DFT results

1. lithium nickel vanadate (LiNiVO4) (space group P4_122, no. 91), gap: HSE06, wavelength: 589, thickness: 500: r2SCAN+U with independent particles and HSE06's gap, at long wavelengths static refractive index in the independent-particle approximation 2.18, static birefringence Δn (IPA) 0.004